First-principles data

| formula | space group | case | functional | result |
|---|---|---|---|---|
| SrNi2ZnF8 | Cmmm | O-for-F substitution (next to 2 Ni and 1 Zn), 1 in 32 | DSH | theoretical largest E_g near the Fermi energy 7.981 eV; theoretical E_LUMO − E_HOMO 7.981 eV; total spin magnetic moment of the cell 17 μB; largest atomic spin magnetic moment 1.879 μB |
| Ca2Pd2TeSeO12 | C2 | - | r2SCAN | V/N 12.5 Å³ per atom |